Simulation summary

cubic magnesium titanium oxide (Mg$_{6}$TiO$_{8}$) [Fm$\bar{3}$m]
functional: r2SCAN+rVV10
net spin moment: 0.00 μ_B/atom

tetragonal thorium manganese germanide (ThMn$_{2}$Ge$_{2}$) [I4/mmm]
functional: r2SCAN
net spin moment: 0.00 μ_B/atom

cubic Ti$_{2}$MoIr intermetallic [Fm$\bar{3}$m]
functional: r2SCAN
net spin moment: 0.00 μ_B/atom

Cs₃TbF₆ [Fm3̄m, #225]
functional: r2SCAN+rVV10
remark: 4f moments left out
net spin moment: 0.00 μ_B/atom

hexagonal tantalum iron germanide (Ta$_{2}$Fe$_{3}$Ge) [P6$_{3}$/mmc]
functional: r2SCAN
net spin moment: 0.00 μ_B/atom

K2Cu3Ge5O14 [P-1]
functional: r2SCAN+U
net spin moment: 0.00 μ_B/atom

tetragonal TiNiCu intermetallic [I4mm]
functional: r2SCAN
net spin moment: 0.00 μ_B/atom

Ba3Sr4O7 [R-3m]
functional: r2SCAN
net spin moment: 0.00 μ_B/atom

monoclinic strontium bismuth ruthenium oxide (Sr$_{2}$BiRuO$_{6}$) [C2/m]
functional: r2SCAN
net spin moment: 0.00 μ_B/atom

beta-chromium arsenate
functional: r2SCAN+U
remark: the magnetic order is undecided
net spin moment: 0.50 μ_B/atom

Fe8Co [I4/mmm]
functional: r2SCAN
net spin moment: 2.56 μ_B/atom

trigonal LiTb$_{3}$Al$_{2}$ intermetallic [P$\bar{3}$m1]
functional: r2SCAN
remark: 4f moments left out
net spin moment: 0.00 μ_B/atom

cubic Fe (iron) [I$\bar{4}$3m]
functional: r2SCAN
net spin moment: 2.71 μ_B/atom
experiment: Fe (Im-3m): saturation moment per atom 2.22 μB (from saturation magnetisation)

triclinic titanium vanadium oxide (Ti$_{15}$VO$_{24}$) [P1]
functional: r2SCANh
net spin moment: 0.03 μ_B/atom

cubic strontium bismuth nitride (Sr$_{3}$BiN) [Pm$\bar{3}$m]
functional: r2SCAN
net spin moment: 0.00 μ_B/atom

Bi6WO12 [R-3]
functional: r2SCAN+rVV10
net spin moment: 0.00 μ_B/atom

4H-SrMnO3 [P63/mmc]
functional: PBE0
net spin moment: 0.00 μ_B/atom

trigonal CdAs$_{2}$O$_{6}$ (cadmium metaarsenate) [P$\bar{3}$1m]
functional: r2SCAN
net spin moment: 0.00 μ_B/atom

orthorhombic calcium vanadium oxide (Ca$_{5}$V$_{3}$O$_{12}$) [Pnma]
functional: r2SCAN
remark: the magnetic order is undecided
net spin moment: 0.05 μ_B/atom

tetragonal magnesium tantalum nitride (MgTaN$_{2}$) [I4$_{1}$/amd]
functional: r2SCAN
net spin moment: 0.00 μ_B/atom

cryolite-type Na$_{3}$CuF$_{6}$ [P2$_{1}$/c]
functional: r2SCAN+U
remark: the magnetic order is undecided
net spin moment: 0.20 μ_B/atom

monoclinic strontium palladium phosphide (SrPd$_{3}$P$_{2}$) [C2/m]
functional: r2SCAN
net spin moment: 0.00 μ_B/atom

Ta6Mo5Fe [Immm]
functional: r2SCAN
remark: the magnetic order is undecided
net spin moment: 0.00 μ_B/atom

tetragonal magnesium cobalt silicide (MgCo$_{2}$Si) [P4/mmm]
functional: r2SCAN
net spin moment: 0.00 μ_B/atom

tetragonal cadmium indium tin arsenide (CdIn$_{2}$SnAs$_{4}$) [I$\bar{4}$2m]
functional: r2SCAN
net spin moment: 0.00 μ_B/atom

tetragonal strontium titanium nitride (SrTiN$_{2}$) [P4/nmm]
functional: r2SCAN
net spin moment: 0.00 μ_B/atom

tetragonal CaHg$_{8}$ intermetallic [I4/mmm]
functional: r2SCAN
net spin moment: 0.00 μ_B/atom

Ti4MoC5 [R-3m]
functional: r2SCAN
net spin moment: 0.00 μ_B/atom

CeYRh4 [F-43m]
functional: r2SCAN
net spin moment: 0.00 μ_B/atom

monoclinic sodium copper zinc fluoride (NaCuZn$_{2}$F$_{7}$) [C2/c]
functional: r2SCAN+U+rVV10
remark: the magnetic order is undecided
net spin moment: 0.00 μ_B/atom

β-lithium beryllium silicate
functional: r2SCAN
net spin moment: 0.00 μ_B/atom

monoclinic indium iridium oxide (InIrO$_{4}$) [P2/c]
functional: r2SCAN
net spin moment: 0.00 μ_B/atom